DFT results

crystal; space group; system; method; result
B1 indium nitride; -; -2.4% biaxial strain in the (110) plane; HSE; lowest zone-center optical phonon frequency (negative if imaginary) 282.9 cm⁻¹
SrBaSe2O6; R-3; +1.5% uniaxial strain along [1-100], other dimensions held; r²SCAN; "lowest zone-center optical phonon frequency (negative if imaginary) 71.42 cm⁻¹; average high-frequency dielectric constant 2.997; long-wavelength refractive index n∞ averaged over polarisation directions 1.731"